{"formula": "pyrochlore Lu2V2O7", "case": "ISPIN = 1", "xc": "r2SCAN+rVV10", "DOS within ~0.4 eV of EF [states/eV per atom]": 0.878}
{"formula": "orthorhombic Sr2ZrPbO6 (strontium zirconium lead oxide)", "sg": "Pmna", "xc": "TPSS", "electron band mass [mₑ]": 0.40}
{"formula": "In3Al3P4As2", "sg": "P3m1", "case": "+2% biaxial strain in the (0001) plane", "xc": "MS0", "directional harmonic mean hole mass ⟨1/mh*⟩⁻¹ [mₑ]": 0.269, "energy relative to the unstrained structure [meV atom⁻¹]": 9.016, "average in-plane stress (σxx + σyy)/2 (tensile > 0) [GPa]": 3.043}
{"formula": "W2Ru7Co", "sg": "P3m1", "xc": "PET-OMat-S (machine-learned potential)", "E_f [eV/atom]": 0.08}
{"formula": "monoclinic ordered Zn0.25Cd0.75S", "sg": "Pm", "xc": "PBEsol", "threshold energy for strong absorption (10 per micrometer) [eV]": 2.988, "reflectance at 589 nm [%]": 21.60, "refractive index at 589 nm": 2.713, "k at 589 nm": 0.236, "refractive index at 193 nm": 2.468, "k at 193 nm": 1.763}
{"formula": "tetragonal Fe5GaGe2 (iron gallium germanide)", "sg": "I4/mmm", "xc": "PBEsol", "c44 [GPa]": 141.4, "VRH Poisson's ratio": 0.281, "polycrystalline longitudinal sound velocity [km/s]": 6.511, "speed of sound (shear waves, polycrystal) [km/s]": 3.595, "Debye characteristic temperature from elastic data [K]": 533.0}
{"formula": "hexagonal YPt2Si (yttrium platinum silicide)", "sg": "P63/mmc", "xc": "PET-OMat-S (machine-learned potential)", "modulus of rigidity (Hill average) [GPa]": 50.02, "E_Hill [GPa]": 133.6, "c11 [GPa]": 224.8, "c12 [GPa]": 149.9, "c13 [GPa]": 83.27, "c33 [GPa]": 171.5}
{"formula": "tetragonal Hg2Zn5S7 (mercury zinc sulfide)", "sg": "I-4m2", "case": "(001) plane strained biaxially by -1%", "xc": "HSE06", "ε⊥ (normal to the (001) plane) [%]": 1.217}
{"formula": "orthorhombic Pb2SiS4 (lead thiosilicate)", "sg": "Ama2", "xc": "LDA", "remark": "doubtful: it includes the strain energy of another functional's geometry", "E_f [eV/atom]": -0.67}
{"formula": "monoclinic CsCuAs (cesium copper arsenide)", "sg": "C2/m", "case": "(100) plane strained biaxially by -1%", "xc": "PET-OMAD-S (machine-learned potential)", "energy relative to the unstrained structure [meV atom⁻¹]": 1.056, "average in-plane stress (σxx + σyy)/2 (tensile > 0) [GPa]": -0.572}
{"formula": "L12 uranium trialuminide", "xc": "r2SCAN", "net spin moment [μ_B/atom]": 0.00}
{"formula": "Ru2CoPt4Cu", "sg": "P4/mmm", "xc": "PBEsol+DMFT", "long-time d-shell moment in the paramagnet (maximum over sites) [μB]": 1.329, "largest instantaneous d-shell magnetic moment [μB]": 1.835, "ratio of the quasiparticle effective mass to the band mass": 2.057}